Relaxed structures from a DFT study of an O vacancy near the interface of amorphous HfO2 on monolayer MoS2

They can include metastable forms and reference structures, such as a clean host or a free molecule. Learned potentials proposed many of the starting structures, and made any amorphous part.

A periodic cell (H16Hf92Mo32O191S64, charge +1, net moment 1 μB), relaxed in HSE06+D3(BJ):
395
Lattice="12.6898 10.9897 0 -12.6898 10.9897 0 0 0 19.6023" pbc="T T T"
S -3.448 4.113 1.546
S -0.275 4.113 1.55
S -5.057 6.873 1.529
S -1.865 6.86 1.519
S 1.308 6.867 1.539
S 7.632 6.873 1.529
S -9.793 9.633 1.544
S -0.268 9.631 1.521
S 2.895 9.633 1.547
S -5.058 12.368 1.537
S 7.631 12.367 1.536
S -6.645 15.109 1.546
S -3.448 15.102 1.547
S -0.274 15.101 1.548
S 6.044 15.109 1.544
S -1.866 17.848 1.517
S 1.308 17.855 1.535
S -0.268 20.621 1.518
S 1.301 1.375 1.558
S 2.878 4.116 1.573
S 4.45 6.886 1.571
S -6.643 9.63 1.562
S -3.458 9.642 1.55
S 6.045 9.628 1.563
S 9.228 9.639 1.552
S -8.232 12.37 1.558
S -1.862 12.375 1.569
S 1.302 12.363 1.56
S 4.456 12.369 1.558
S 10.827 12.376 1.568
S 2.878 15.104 1.573
S 4.451 17.875 1.569
Mo -1.855 8.698 3.046
Mo -1.855 19.686 3.044
Mo -0.282 0.449 3.089
Mo -1.866 3.219 3.098
Mo 1.296 3.201 3.108
Mo -6.635 5.958 3.076
Mo -3.465 5.959 3.059
Mo -0.281 5.954 3.071
Mo 2.882 5.954 3.096
Mo 6.055 5.957 3.077
Mo -8.221 8.711 3.096
Mo -5.055 8.7 3.07
Mo 1.306 8.7 3.068
Mo 4.468 8.711 3.099
Mo 7.633 8.698 3.071
Mo -0.282 11.44 3.091
Mo -9.811 11.452 3.1
Mo -6.639 11.456 3.091
Mo -3.47 11.462 3.081
Mo 2.878 11.452 3.103
Mo 6.05 11.455 3.091
Mo 9.218 11.461 3.079
Mo -8.22 14.197 3.098
Mo -5.05 14.201 3.071
Mo -1.865 14.209 3.098
Mo 1.297 14.19 3.108
Mo 4.47 14.197 3.098
Mo 7.64 14.201 3.07
Mo -3.465 16.948 3.058
Mo -0.28 16.944 3.068
Mo 2.882 16.943 3.093
Mo 1.306 19.689 3.063
S 1.283 1.359 4.631
S -3.469 4.14 4.613
S -0.285 4.144 4.628
S 2.893 4.126 4.641
S -5.044 6.874 4.603
S -1.883 6.872 4.584
S 1.299 6.874 4.619
S 4.478 6.871 4.626
S 7.646 6.873 4.603
S -9.815 9.611 4.626
S -6.626 9.619 4.631
S -3.451 9.594 4.569
S -0.277 9.592 4.591
S 2.876 9.612 4.63
S 6.064 9.619 4.633
S 9.24 9.594 4.567
S -8.221 12.366 4.636
S -5.056 12.379 4.62
S -1.889 12.365 4.624
S 1.283 12.351 4.634
S 4.47 12.367 4.637
S 7.634 12.378 4.619
S 10.799 12.361 4.621
S -6.624 15.121 4.616
S -3.468 15.13 4.613
S -0.284 15.136 4.627
S 2.893 15.116 4.641
S 6.066 15.122 4.615
S -1.882 17.862 4.581
S 1.299 17.864 4.615
S 4.477 17.861 4.624
S -0.275 20.579 4.587
H 9.047 10.082 6.695
H -3.655 10.15 6.665
H -1.402 7.475 6.924
H -1.397 18.422 6.93
H -3.704 3.394 7.111
O 11.881 10.675 7.242
O 2.489 13.035 7.224
O -10.217 13.054 7.213
H -3.689 14.433 7.151
O -0.654 2.578 7.333
O -0.541 7.558 7.342
O -0.795 10.699 7.258
O -3.541 10.817 7.347
O -0.634 13.596 7.341
O -0.537 18.516 7.348
H 6.283 5.444 7.412
O 9.139 10.76 7.368
H 6.297 16.434 7.45
O 6.73 6.296 7.531
Hf -1.967 12.215 7.537
Hf 10.702 12.187 7.519
O 1.581 4.786 7.6
O -5.976 6.312 7.557
O 3.625 6.632 7.637
O 1.6 15.773 7.626
O 3.637 17.626 7.66
O -8.39 9.839 7.817
O 4.311 9.808 7.831
O -7.37 14.902 7.798
O 5.327 14.879 7.814
O -10.791 9.815 7.944
O -3.757 13.845 7.917
O 8.93 13.804 7.885
O 1.906 9.804 7.953
Hf 1.017 2.884 8.318
Hf 3.58 4.746 8.278
O -1.687 5.049 8.301
Hf -9.606 11.546 8.309
Hf 3.103 11.522 8.312
O -7.525 12.118 8.255
O 5.189 12.079 8.254
Hf 1.042 13.861 8.334
Hf 3.596 15.733 8.297
Hf -0.032 9.325 8.39
O -1.686 16.037 8.361
Hf -0.034 20.298 8.375
Hf 0.094 5.859 8.543
O -5.139 9.019 8.479
Hf 3.245 8.241 8.624
Hf -9.444 8.261 8.612
O 7.578 8.957 8.553
Hf 0.105 16.832 8.578
Hf -6.107 13.617 8.654
Hf 6.59 13.585 8.657
Hf -6.722 10.257 8.842
Hf 5.988 10.21 8.851
O 1.281 7.546 9.051
O 1.286 18.547 9.051
Hf -5.496 7.09 9.248
O -5.201 11.693 9.247
O 1.05 1.149 9.288
Hf 7.184 7.006 9.258
O 7.511 11.65 9.276
O 1.037 12.124 9.296
O -3.596 6.462 9.416
O -1.99 8.869 9.398
Hf -3.589 10.086 9.393
Hf 9.114 10.057 9.433
O -2.234 11.733 9.434
O 10.46 11.719 9.425
O -1.963 19.839 9.413
O -3.585 17.458 9.471
O 2.951 3.227 9.579
Hf -3.077 4.447 9.567
O -7.398 8.118 9.565
O 5.291 8.072 9.564
O 2.962 14.204 9.591
O -5.213 15.436 9.57
Hf -3.075 15.424 9.622
O 7.495 15.37 9.557
O 0.547 4.29 9.864
O 0.549 15.258 9.882
O 3.709 5.553 10.171
O 3.713 16.524 10.191
O 0.432 9.729 10.348
O -9.532 11.188 10.318
O 3.157 11.186 10.316
O 0.427 20.74 10.328
O -0.492 6.572 10.434
O -1.589 3.234 10.54
O 5.963 13.524 10.526
O -6.734 13.56 10.52
O -0.447 17.56 10.473
O -1.586 14.204 10.594
O 3.052 8.304 10.744
O 3.06 19.299 10.733
O -4.243 8.564 10.847
O -6.916 10.608 10.778
O 5.781 10.574 10.772
Hf -2.475 7.378 10.922
O 8.533 8.587 10.942
Hf -2.428 18.362 10.941
O 8.55 13.636 11.035
O -4.136 13.664 11.015
O -6.206 6.223 11.059
O 6.481 6.238 11.105
Hf 0.873 7.969 11.164
Hf -11.516 11.535 11.171
Hf 1.163 11.525 11.182
Hf 0.9 18.997 11.159
O -2.433 5.368 11.349
Hf -8.073 6.991 11.275
Hf 4.606 6.994 11.298
O -3.815 10.951 11.308
O 8.921 10.959 11.35
Hf -2.381 12.574 11.319
Hf 10.31 12.598 11.272
Hf 7.106 12.041 11.432
Hf -5.577 12.078 11.414
O -2.403 16.361 11.387
Hf 2.966 4.002 11.451
Hf 2.988 14.957 11.473
Hf 6.864 15.147 11.547
Hf -0.49 4.704 11.607
Hf -5.84 15.171 11.566
Hf -0.471 15.661 11.643
Hf -8.655 10.207 11.848
Hf 4.031 10.217 11.85
O 1.516 5.414 11.96
O 1.532 16.344 11.994
O 1.809 2.308 12.09
O -1.048 8.274 12.118
O 1.817 13.28 12.109
O -0.639 0.816 12.164
O -0.646 11.768 12.191
O -0.985 19.267 12.165
O 4.898 4.261 12.298
O 4.919 15.202 12.312
O -7.485 8.609 12.486
O 5.195 8.624 12.48
O -10.645 10.205 12.453
O 2.07 10.25 12.48
Hf -4.418 9.322 12.756
Hf 8.435 9.371 12.831
O -4.495 4.702 13.037
O -3.408 7.42 12.986
O 1.526 7.883 13.016
O 4.591 11.638 13.024
O -5.822 13.432 13.038
O -4.488 15.694 13.047
O -3.324 18.422 13.045
O 1.551 18.846 13.016
O -8.196 11.604 13.086
O 6.892 13.414 13.051
O 3.778 17.512 13.113
O 3.79 6.551 13.168
O -5.572 10.89 13.156
O 7.188 10.872 13.192
O -0.381 3.587 13.338
O -2.879 12.699 13.298
O 9.84 12.746 13.289
O -0.364 14.549 13.374
O -2.728 9.849 13.519
O -0.492 6.158 13.645
O 10.184 9.871 13.575
O 2.796 4.037 13.673
O 2.813 15 13.709
O -0.472 17.096 13.651
Hf 1.799 6.084 13.979
Hf -1.623 7.959 14.045
Hf 1.796 17.038 13.973
Hf 1.32 2.64 14.111
Hf -1.498 11.362 14.129
Hf 11.2 11.547 14.106
Hf 1.341 13.575 14.145
Hf -1.566 18.853 14.07
O -6.653 5.974 14.191
O 6.05 5.999 14.221
Hf -7.663 7.738 14.317
Hf 5.065 7.799 14.319
Hf -4.142 14.023 14.287
Hf 8.528 14.053 14.297
Hf 4.653 4.514 14.446
Hf -4.621 6.319 14.393
O -5.503 8.335 14.383
O 7.251 8.347 14.392
Hf 1.609 9.451 14.371
Hf -6.787 11.898 14.43
Hf 5.931 11.887 14.439
Hf 4.66 15.47 14.449
Hf -4.602 17.301 14.412
Hf 1.624 20.414 14.357
O -0.424 9.604 14.523
O -11.16 11.481 14.605
O 1.721 11.52 14.67
O -9.163 9.087 14.81
O 3.557 9.091 14.838
O -2.682 6.188 15.129
O -7.882 13.522 15.121
O 4.822 13.495 15.148
O -2.642 17.163 15.15
Hf -1.113 4.797 15.168
Hf -1.098 15.732 15.196
O 0.942 4.557 15.298
O 0.962 15.535 15.329
O 1.187 18.561 15.316
O -0.244 1.849 15.361
O 1.347 7.538 15.364
O -0.226 12.74 15.353
O -2.499 3.29 15.463
O -4.876 4.559 15.508
O 3.414 5.805 15.491
O -5.158 12.797 15.533
O 7.548 12.79 15.542
O -2.492 14.253 15.467
O -4.842 15.555 15.521
O 3.44 16.875 15.454
O -7.002 10.312 15.64
O 5.713 10.283 15.624
O -2.485 11.524 15.808
O 10.234 11.543 15.797
O -2.502 19.693 15.848
O -2.717 8.711 15.869
O 2.269 2.564 16.063
O 2.281 13.563 16.112
O -7.455 7.828 16.345
O -0.692 6.526 16.425
O 5.243 7.81 16.363
O -4.838 6.959 16.474
O 7.904 6.988 16.489
O -0.672 17.436 16.514
Hf -5.63 8.917 16.569
Hf 7.046 8.919 16.589
O -11.065 9.673 16.581
O 1.65 9.663 16.641
O -7.382 15.52 16.592
O 5.291 15.535 16.579
Hf -11.408 11.714 16.685
Hf 1.291 11.694 16.716
Hf -8.795 9.516 16.828
Hf 3.88 9.493 16.845
Hf -1.446 13.048 17.046
Hf -1.449 2.112 17.053
Hf -2.498 7.122 17.11
O -4.611 10.529 17.134
O 8.127 10.511 17.082
Hf -8.443 13.446 17.071
Hf 4.244 13.417 17.095
Hf -2.454 18.097 17.138
O -0.839 4.091 17.16
Hf 0.834 7.714 17.241
O -0.826 15.018 17.163
Hf 1.24 3.978 17.265
Hf -5.48 5.09 17.329
Hf -2.42 10.182 17.342
Hf 10.309 10.193 17.323
O -9.356 11.514 17.255
O 3.351 11.506 17.295
Hf 1.249 14.946 17.3
Hf -5.465 16.081 17.335
Hf 0.839 18.695 17.254
Hf 3.81 5.977 17.447
O -0.609 11.104 17.417
O 12.102 11.12 17.387
Hf 3.813 16.972 17.436
Hf -4.935 12.548 17.499
Hf 7.768 12.535 17.506
O 1.639 5.906 17.842
O 3.062 7.9 17.802
O 1.674 16.891 17.84
O 3.046 18.91 17.761
O -1.055 8.451 17.927
O 5.822 12.521 17.906
O -6.887 12.551 17.896
O 0.563 2.212 17.993
O 3.254 3.978 18.019
O 0.583 13.174 18.021
O 3.279 14.97 18.032
O -0.99 19.43 17.964
O -7.057 9.48 18.12
O 5.639 9.515 18.124
O -4.874 14.434 18.131
O 7.827 14.422 18.106
O -3.522 5.668 18.22
O 9.761 12.246 18.183
O -2.947 12.253 18.185
O -3.496 16.649 18.228
O -3.688 8.532 18.255
O 9.081 8.556 18.253
H 5.787 10.419 18.438
O -7.016 6.09 18.511
O 5.681 6.081 18.516
H -6.879 10.359 18.476
H -3.15 4.895 18.65
H -3.139 15.868 18.658
H -6.857 6.827 19.105
H 5.832 6.797 19.136
H -3.786 8.418 19.201
H 9.019 8.487 19.208

A periodic cell (H16Hf92Mo32O191S64), relaxed in HSE06+D3(BJ):
395
Lattice="12.6898 10.9897 0 -12.6898 10.9897 0 0 0 19.6023" pbc="T T T"
S -3.451 4.117 1.546
S -0.277 4.116 1.549
S -5.06 6.876 1.53
S -1.867 6.863 1.52
S 1.306 6.87 1.539
S 7.63 6.876 1.527
S -9.795 9.635 1.544
S -0.27 9.634 1.522
S 2.893 9.636 1.548
S 9.228 9.642 1.545
S -5.059 12.37 1.539
S 7.629 12.371 1.536
S -6.646 15.111 1.544
S -3.45 15.103 1.547
S 6.042 15.113 1.545
S -1.867 17.85 1.515
S 1.307 17.857 1.536
S -0.269 20.622 1.516
S 1.3 1.378 1.556
S 2.876 4.119 1.572
S 4.449 6.888 1.569
S -6.645 9.631 1.562
S -3.461 9.647 1.556
S 6.043 9.632 1.563
S -8.234 12.372 1.557
S -1.865 12.378 1.57
S 1.299 12.367 1.562
S 4.454 12.373 1.559
S 10.825 12.379 1.564
S -0.277 15.104 1.55
S 2.876 15.107 1.575
S 4.449 17.877 1.57
Mo -1.857 8.7 3.049
Mo -1.857 19.689 3.041
Mo -0.284 0.453 3.086
Mo -1.868 3.221 3.097
Mo 1.295 3.204 3.107
Mo -6.637 5.96 3.078
Mo -3.467 5.962 3.06
Mo -0.283 5.957 3.071
Mo 2.881 5.957 3.095
Mo 6.053 5.96 3.075
Mo -8.223 8.713 3.097
Mo -5.058 8.702 3.072
Mo 1.304 8.703 3.068
Mo 4.467 8.713 3.098
Mo 7.633 8.703 3.068
Mo -0.284 11.443 3.093
Mo -9.813 11.455 3.099
Mo -6.641 11.458 3.091
Mo -3.472 11.466 3.085
Mo 2.877 11.455 3.104
Mo 6.049 11.458 3.091
Mo 9.218 11.464 3.076
Mo -8.221 14.2 3.097
Mo -5.052 14.204 3.072
Mo -1.868 14.212 3.1
Mo 1.295 14.193 3.11
Mo 4.468 14.2 3.099
Mo 7.638 14.204 3.071
Mo -0.282 16.947 3.07
Mo 2.881 16.946 3.096
Mo -3.467 16.951 3.057
Mo 1.304 19.692 3.063
S 1.28 1.362 4.63
S -3.47 4.142 4.613
S -0.286 4.146 4.628
S 2.891 4.128 4.641
S -5.046 6.877 4.605
S -1.884 6.874 4.585
S 1.298 6.876 4.619
S 4.477 6.873 4.625
S 7.645 6.877 4.602
S -9.817 9.614 4.626
S -6.629 9.622 4.632
S -3.453 9.596 4.571
S -0.278 9.594 4.593
S 2.875 9.614 4.63
S 6.064 9.622 4.632
S 9.239 9.597 4.565
S -8.224 12.369 4.636
S -5.06 12.382 4.622
S -1.89 12.367 4.627
S 1.282 12.353 4.636
S 4.468 12.369 4.639
S 7.634 12.38 4.618
S 10.799 12.364 4.621
S -6.627 15.125 4.615
S -3.47 15.134 4.613
S -0.286 15.139 4.63
S 2.891 15.119 4.643
S 6.064 15.124 4.617
S -1.885 17.866 4.58
S 1.297 17.868 4.617
S 4.475 17.864 4.626
S -0.278 20.584 4.585
H -3.655 10.13 6.671
H 9.054 10.113 6.689
H -1.419 7.458 6.948
H -1.425 18.416 6.946
H -3.68 3.404 7.133
H -3.679 14.411 7.144
O 11.878 10.677 7.243
O -10.21 13.038 7.207
O 2.483 13.032 7.222
O -0.638 2.58 7.331
O -0.55 7.54 7.349
O -0.799 10.679 7.26
O -3.543 10.801 7.348
O -0.636 13.577 7.334
O -0.555 18.51 7.342
O 9.143 10.79 7.364
H -6.393 16.435 7.442
Hf -1.97 12.198 7.543
H 6.295 16.425 7.456
O 1.59 4.785 7.604
O -5.968 6.3 7.558
O 6.726 6.307 7.553
O 3.629 6.641 7.637
Hf 10.712 12.196 7.55
O 1.591 15.767 7.621
O 3.626 17.617 7.657
O -8.396 9.82 7.816
O 4.303 9.814 7.829
O -7.367 14.894 7.796
O 5.323 14.879 7.814
O -10.799 9.802 7.938
O -3.749 13.817 7.905
O 8.949 13.806 7.899
O 1.9 9.798 7.957
Hf 1.035 2.878 8.317
Hf 3.59 4.753 8.28
O -1.686 5.027 8.322
Hf -9.61 11.527 8.309
Hf 3.092 11.521 8.318
O -7.529 12.099 8.251
O 5.174 12.087 8.262
Hf 1.033 13.857 8.335
Hf 3.589 15.725 8.298
O -1.696 16.024 8.343
Hf -0.036 9.309 8.4
Hf -0.048 20.292 8.373
O -5.139 9.002 8.481
O 7.567 8.985 8.518
Hf 0.092 5.843 8.554
Hf -9.456 8.249 8.615
Hf 3.243 8.244 8.631
Hf 0.092 16.826 8.572
Hf -6.11 13.599 8.654
Hf 6.586 13.586 8.671
Hf -6.727 10.237 8.844
Hf 5.977 10.224 8.855
O 1.272 18.54 9.044
O 1.28 7.537 9.052
O -5.204 11.675 9.246
O 1.061 1.143 9.284
Hf -5.491 7.072 9.256
Hf 7.194 7.051 9.265
O 7.502 11.665 9.27
O 1.041 12.117 9.297
O -3.592 6.443 9.428
O -1.991 8.857 9.402
Hf -3.594 10.071 9.399
Hf 9.111 10.065 9.425
O -2.233 11.716 9.437
O 10.467 11.716 9.447
O -1.979 19.835 9.402
O -3.594 17.438 9.46
O 2.958 3.231 9.574
Hf -3.074 4.422 9.594
O -7.399 8.101 9.56
O 5.291 8.095 9.571
O 2.951 14.199 9.591
O -5.208 15.391 9.564
Hf -3.078 15.411 9.615
O 7.495 15.364 9.566
O 0.55 4.275 9.87
O 0.531 15.252 9.869
O 3.709 5.558 10.169
O 3.724 16.512 10.188
O -9.53 11.173 10.316
O 3.159 11.175 10.321
O 0.418 20.742 10.319
O -0.493 6.56 10.438
O 0.437 9.717 10.354
O -6.741 13.54 10.518
O 5.958 13.527 10.537
O -0.464 17.551 10.464
O -1.587 3.212 10.574
O -1.591 14.193 10.591
O 3.05 8.297 10.749
O 3.051 19.285 10.73
O -4.244 8.549 10.849
O -6.92 10.587 10.777
O 5.784 10.58 10.78
Hf -2.475 7.365 10.931
O 8.491 8.572 10.895
Hf -2.456 18.348 10.95
O -4.141 13.639 11.021
O 8.554 13.636 11.048
O -6.203 6.219 11.067
O 6.482 6.229 11.083
Hf 0.875 7.952 11.172
Hf -11.517 11.532 11.173
Hf 1.166 11.516 11.187
Hf 0.874 18.996 11.156
Hf 4.61 6.993 11.3
O -3.817 10.936 11.308
O 8.904 10.947 11.339
Hf -2.385 12.564 11.32
Hf 10.311 12.577 11.331
Hf 4.617 17.977 11.273
Hf 2.961 4.003 11.45
O -2.427 5.358 11.365
Hf 7.108 12.046 11.443
Hf -5.585 12.062 11.415
O -2.413 16.346 11.379
Hf 2.994 14.95 11.477
Hf -0.488 4.688 11.618
Hf 6.868 15.145 11.564
Hf -5.843 15.157 11.556
Hf -0.474 15.663 11.639
Hf -8.665 10.198 11.859
Hf 4.038 10.216 11.863
O 1.516 5.424 11.957
O 1.536 16.33 11.975
O 1.811 2.312 12.084
O -1.047 8.267 12.119
O 1.818 13.274 12.107
O -1.019 19.269 12.131
O -0.621 0.804 12.182
O -0.644 11.76 12.19
O 4.895 4.252 12.289
O 4.924 15.206 12.316
O -10.653 10.203 12.448
O -7.483 8.604 12.482
O 5.202 8.618 12.486
O 2.077 10.253 12.489
Hf -4.42 9.31 12.761
Hf 8.382 9.337 12.809
O -4.482 4.691 13.047
O -3.405 7.411 12.991
O 1.529 7.888 13.022
O 4.585 11.636 13.041
O -5.825 13.423 13.034
O -4.492 15.68 13.03
O -3.364 18.416 13.013
O 1.517 18.844 13.007
O -8.181 11.617 13.061
O 6.891 13.415 13.057
O 3.768 17.52 13.106
O 3.785 6.547 13.155
O -5.569 10.881 13.158
O 7.171 10.869 13.192
O -2.876 12.688 13.296
O 9.857 12.698 13.317
O -0.366 3.596 13.352
O -0.365 14.55 13.364
O -2.729 9.843 13.523
O 10.108 9.853 13.546
O -0.469 17.11 13.624
O 2.796 4.04 13.672
O -0.482 6.166 13.659
O 2.823 14.992 13.703
Hf 1.8 6.083 13.981
Hf 1.805 17.04 13.965
Hf 1.328 2.627 14.119
Hf -1.621 7.958 14.051
Hf -1.496 11.357 14.13
Hf 11.286 11.39 14.133
Hf 1.344 13.579 14.143
Hf -1.535 18.932 14.067
O -6.653 5.972 14.195
O 6.048 5.985 14.2
Hf -7.688 7.74 14.317
Hf 5.063 7.779 14.33
Hf -4.141 14.018 14.277
Hf 8.569 14.021 14.289
Hf 1.545 20.424 14.347
Hf 4.655 4.506 14.439
Hf -4.62 6.307 14.404
O -5.503 8.331 14.384
O 7.228 8.339 14.395
Hf 1.619 9.454 14.381
Hf -6.787 11.898 14.424
Hf -4.598 17.297 14.391
O -0.416 9.605 14.517
Hf 5.937 11.886 14.451
Hf 4.674 15.458 14.455
O -11.095 11.501 14.604
O 1.726 11.526 14.676
O -9.164 9.092 14.807
O 3.571 9.098 14.841
O -2.67 6.199 15.139
O -7.88 13.518 15.12
O -2.665 17.145 15.132
Hf -1.102 4.8 15.181
O 4.823 13.491 15.156
Hf -1.101 15.757 15.156
O 0.954 4.564 15.309
O -0.224 12.745 15.347
O 0.961 15.54 15.311
O 1.336 18.524 15.334
O -0.223 1.823 15.368
O 1.359 7.542 15.368
O -2.486 14.257 15.448
O 3.461 16.847 15.449
O -2.484 3.298 15.474
O -4.859 4.555 15.516
O 3.435 5.826 15.481
O -5.151 12.781 15.524
O 7.558 12.796 15.544
O -4.856 15.534 15.502
O -6.993 10.312 15.631
O 5.722 10.3 15.654
O 10.018 8.698 15.844
O -2.481 11.529 15.809
O 10.257 11.531 15.788
O -2.685 8.717 15.878
O 2.278 2.575 16.07
O 2.282 13.574 16.113
O -7.463 7.816 16.347
O -0.673 6.52 16.446
O 5.263 7.817 16.365
O -0.686 17.525 16.4
O -4.834 6.974 16.485
O 7.883 6.951 16.473
Hf -5.647 8.923 16.555
Hf 7.087 8.912 16.591
O -11.065 9.676 16.594
O 1.664 9.674 16.642
O -7.384 15.517 16.587
O 5.3 15.519 16.594
Hf -11.415 11.712 16.684
Hf 1.299 11.707 16.718
Hf -8.817 9.511 16.806
Hf 3.907 9.509 16.846
Hf -1.443 2.104 17.048
Hf -1.446 13.074 17.029
Hf -2.475 7.129 17.119
O -4.601 10.51 17.149
O 8.118 10.537 17.108
Hf -8.445 13.436 17.071
Hf 4.248 13.44 17.104
O -0.836 15.066 17.141
Hf -2.496 18.096 17.096
O -0.826 4.084 17.167
Hf 0.857 7.719 17.247
Hf 0.825 18.72 17.215
Hf 1.25 3.978 17.273
Hf -5.475 5.094 17.328
Hf -2.4 10.188 17.347
Hf 10.303 10.182 17.302
O -9.355 11.516 17.253
O 3.355 11.519 17.306
Hf 1.242 14.97 17.283
Hf -5.468 16.065 17.318
Hf 3.821 5.979 17.444
O -0.598 11.12 17.415
O 12.097 11.133 17.431
Hf 3.808 16.99 17.428
Hf -4.928 12.536 17.489
Hf 7.767 12.552 17.51
O 3.082 7.909 17.798
O 1.642 16.914 17.822
O 3.046 18.915 17.774
O 1.664 5.909 17.85
O -1.015 8.461 17.931
O -6.879 12.544 17.892
O 5.819 12.548 17.922
O -1.055 19.442 17.926
O 0.584 2.214 18.002
O 3.269 3.978 18.025
O 0.563 13.204 18.008
O 3.264 14.996 18.033
O -7.066 9.483 18.108
O 5.665 9.489 18.135
O -4.863 14.42 18.119
O 7.821 14.439 18.134
O -3.505 5.67 18.216
O 8.999 8.534 18.225
O -2.936 12.262 18.178
O 9.755 12.274 18.174
O -3.506 16.649 18.225
O -3.622 8.536 18.288
H -6.892 10.369 18.449
O -7.021 6.104 18.51
O 5.688 6.076 18.517
H 5.83 10.38 18.468
H -3.137 4.883 18.624
H -3.137 15.865 18.637
H -6.859 6.88 19.05
H 5.852 6.83 19.087
H -3.691 8.412 19.234
H 8.908 8.438 19.174
